Calculated properties

1. amorphous Al2O3 with 7.2 F per nm², C atom (in CF; bonded to F, and to O and Al of the surface) of reacted CF2 (split into CF (on Al and O) and F (on Al)), coverage 0.90 per nm²: r²SCAN+rVV10 (remark: one small patch, and a learned potential made the glass; the surface is metastable, as it has a lower form; other products may be lower) length of the C–F bond 1.32 Å, distance from adsorbate C to the bonded surface O atom 1.23 Å, distance from adsorbate C to the bonded surface Al atom 2.05 Å, height z (z = 0 at the top heavy atom of the adsorbate-free surface) -1.2 Å